Compound	Functional	Remark	Result
substitutional defect Sb_Ga in an unsupported GaSe sheet one monolayer thick	r²SCAN+rVV10	a lower bound, as the guest's own compounds aren't counted; not checked against measurements	neutral defect formation energy under Ga-rich conditions, with μ_Sb referenced to solid Sb 2.56 eV; neutral defect formation energy under Se-rich conditions, with μ_Sb referenced to solid Sb 1.30 eV
carbon atom replacing sulfur in a free-standing 2H-MoS2 monolayer	HSE06	not checked against measurements	formation energy when neutral (from graphite and α-S) 3.99 eV